DFT results

We ran r2SCAN+rVV10 on SrIn2O4(001)/monoclinic BiVO4(110) and found that its work of separation is 0.971 J/m², its shortest distance across is 2.13 Å and its interface dipole is 0.287 eV.